First-principles data

Mg-Pt-Al compound Mg5Pt6Al in Immm, Fe-on-Pt substitution (13-fold site), 1 in every 12 substituted | HISS | density of electronic states g(E) within roughly 0.4 eV on either side of the Fermi level 0.190 states/eV per atom | spin polarization around the Fermi energy -6.85 % | total magnetic moment per cell 2.874 μB | largest on-site spin moment 3.240 μB
Ge3Si3C2 in Pmm2, neutral Si vacancy (site 1 of 3), supercell of 32 atoms | rSCAN | density of electronic states g(E) within roughly 0.4 eV on either side of the Fermi level 0.111 states/eV per atom
HfZr3TiN5 in I4mm, S substituting for N (next to 4 Hf and 2 Zr), 1 in 25 | r2SCAN meta-GGA | density of electronic states g(E) within roughly 0.4 eV on either side of the Fermi level 0.368 states/eV per atom
yttrium manganese aluminum germanide (Y3MnAl3Ge2) in P-62m, neutral Y-on-Al antisite defect, supercell of 27 atoms | r2SCAN meta-GGA (remark: not the ground state) | density of electronic states g(E) within roughly 0.4 eV on either side of the Fermi level 0.443 states/eV per atom | spin polarization around the Fermi energy -18.58 % | total magnetic moment per cell 6.118 μB | largest on-site spin moment 3.068 μB